HSE03 gives Sc3InAlN5 [R3m] a calculated smallest direct gap of 2.685 eV.
GGA-PBEsol gives PbZn4Se5 [I4/mmm] (at 4 GPa) an a of 3.844 angstrom, a c of 26.49 angstrom, a crystal density of 7.327 g/cm^3, a mean nearest-neighbour distance of 2.561 angstrom, a shortest Se–X distance (X in the first shell) of 2.513 angstrom and a distance from selenium to the furthest atom in its first coordination sphere of 2.855 angstrom.
optB88-vdW gives HgZnSSe [R3m] (at 4 GPa) a calculated band-gap energy of 0.0 eV.
GGA-PBE predicts that B2 PdCu [Pm-3m] (remark: doubtful) has a N(E) within ~0.2 eV of EF of 0.684 states/eV per atom.